Calculated properties

## lithium beryllium arsenide LiBeAs (space group P6<sub>3</sub>mc, No. 186), (11-20) slab, d<sub>slab</sub> = 9.6 Å
rev-vdW-DF2 results
ionization energy: 4.2 eV

## Co3Zn (space group P-6m2), Ni substituting for Co (next to 12 Co), 8.33% Ni
PBEsol+DMFT results
largest lasting moment of a d shell in the paramagnet: 0.792 μB
largest instantaneous moment of a d shell: 1.614 μB

## W-Ag compound W<sub>6</sub>Ag (space group R-3, No. 148)
r2SCAN results
lattice constant a: 11.98 Å
lattice constant c: 2.708 Å
density: 17.93 g/cm³
mean distance to the nearest neighbour: 2.708 Å
shortest distance between two atoms: 2.708 Å

## ordered In<sub>0.75</sub>Ga<sub>0.25</sub>Bi (space group P-43m, No. 215), Zn on the Ga site, substituted fraction x = 1/4
MS-B86bl results
remark: doubtful: it includes the strain energy of another functional's geometry
substitution energy: 0.1 eV